Simulation summary

RhAu (I4₁/amd) by PBEsol+DMFT -> calculated band-gap energy 0.00 eV